[SevenNet-l3i5 (machine-learned potential)] TiGa2Al (I-4m2): volume = 16 Å³ per atom
[SCAN+rVV10] YAl3O6 (R3), +0.75% uniaxial strain parallel to [0001]: volume = 10 Å³ per atom
[GGA-PBEsol] W3Ta8Mo (Immm), at 16 GPa: volume = 16 Å³ per atom
[GGA-PBEsol] WRu2Zn (Fm-3m): volume = 14 Å³ per atom